First-principles data

Task: estimate the r2SCAN result for a free-standing 0.47 nm diameter [10-10] nanowire of Ni2Al3 (P-3m1) (9 atoms per repeat, as Al5Ni4) (remark: this method missed its lab check on elements' work functions; partly reconstructed from the ideal cut; magnetic here, unlike the bulk, perhaps spuriously).
Answer: electron work function 4.23 eV

Task: estimate the rev-vdW-DF2//r2SCAN+rVV10 result for the reaction N(g) → N(surface) on Ru(101̄0) surface carrying 1.1 adsorbed nitrogen atoms per nm², with no termination before adsorption (0.92 nm² cell) (remark: r2SCAN+rVV10 missed its lab check; r2SCAN+rVV10's magnetism here may be an artefact).
Answer: average ΔE of reaction over the coverage range from zero to the present coverage -5.90 eV

Task: estimate the BEEF-vdW on rev-vdW-DF2 geometries result for an ordered monolayer of the thiol C10H5F17S (R-SH → RS* + ½ H2, R = 1H,1H,2H,2H-perfluorodecyl) on bare WC(0001), ending in W (remark: this kind of calculation missed its lab check).
Answer: grafting density giving the lowest per-molecule energy (of 2.28, 2.73 and 3.42) 2.73 molecules/nm²

Task: estimate the transition-state theory on HSE06-D3(BJ)//r2SCAN+rVV10 result for the etch step (*Si)2SiCl2 + Br(g) → (*Si)SiBrCl2 + *Si• (Br• breaking the Si-Si back bond; once the site has reacted with 1 Cl2) on Si(100)-(2×1), with one Cl on each dimer atom (1.18 nm² cell) (remark: this method missed its lab check on barriers; includes the strain of a crowded layer; semilocal DFT tends to lower or remove radicals' barriers; the path was followed in a higher electronic state).
Answer: log10 of the rate constant (s⁻¹) from the adsorbed state at 25 °C 8.9, log10 of the rate constant (s⁻¹) from the adsorbed state at 250 °C 10.3 and log10 of the rate constant (s⁻¹) from the adsorbed state at 600 °C 11.0